Simulation summary

crystal	space group	theory	result
KLi2NbS4	I-42m	evGW0	calculated band gap 4.1 eV
alpha-Li$_7$VN$_4$	-	r²SCAN	calculated band gap 2.6 eV
Mg$_3$Al$_2$O$_6$	No. 12	a calculation of effective masses (r²SCAN on HSE06's structure, without spin-orbit coupling)	mean hole mass 1.77 mₑ; density-of-states mass of the electrons 0.39 mₑ; electron mass in the lightest direction 0.38 mₑ; electron mass in the heaviest direction 0.40 mₑ; electrons' distance to the next band at their edge 3.30 eV; density-of-states mass of the holes 2.96 mₑ
Na$_2$AuBi	No. 63	r²SCAN	density 7.02 g/cm³; energy above competing phases -34 meV/atom; cohesive energy 2.42 eV/atom